Simulation summary

When the YNiBC(110) surface (space group P4/nmm) (treated as non-magnetic) is calculated with r²SCAN, the surface energy σ is 1.63 J/m^2. When the Ir2ZnAl(210) surface (space group Fm-3m) is calculated with r²SCAN, the surface energy σ is 2.60 J/m^2. We ran r²SCAN on the BaRh2B2(001) surface (space group I4/mmm) and found that its surface energy σ is 0.87 J/m^2. When the MgGa(110) surface (space group I41/a) is calculated with r²SCAN, the surface energy σ is 0.70 J/m^2. We ran r2SCAN+rVV10 on the CsMgPt5Bi2(001) surface (space group P4/mmm) and found that its surface energy σ is 0.31 J/m^2. We ran r²SCAN on the (100) surface of LaIrSi2 (space group Cmcm) and found that its surface energy σ is 1.55 J/m^2. When the CsTaN2(100) surface (space group I-42d) is calculated with r2SCAN+rVV10, the surface energy σ is 1.75 J/m^2. We ran r²SCAN on the (011) surface of Zr3Ni (space group Cmcm) (no spin) and found that its surface energy σ is 1.84 J/m^2. When the Heusler LuPd2In(331) surface is calculated with r²SCAN, the surface energy σ is 1.36 J/m^2. We ran r²SCAN on the Sc2OsIr(311) surface (space group Fm-3m) (a different cut) and found that its surface energy σ is 2.46 J/m^2. We ran r2SCAN+rVV10 on the MgH2F4(010) surface (space group Fdd2) and found that its surface energy σ is 0.43 J/m^2. When the aluminum trifluoride(10-10) surface (space group P6/mmm) is calculated with r2SCAN+rVV10, the surface energy σ is 0.73 J/m^2. When the Ti5SbTe2(101) surface (space group I4/mcm) is calculated with r²SCAN, the surface energy σ is 0.67 J/m^2. When the inverse perovskite Ba3PbO(211) surface is calculated with r²SCAN, the surface energy σ is 0.55 J/m^2. We ran r2SCAN+rVV10 on the PtPb2(110) surface (space group I4/mcm) and found that its surface energy σ is 0.61 J/m^2. We ran r2SCAN+rVV10 on the Ta2CS(0001) surface (space group P63/mmc) (a different cut) and found that its surface energy σ is 1.25 J/m^2.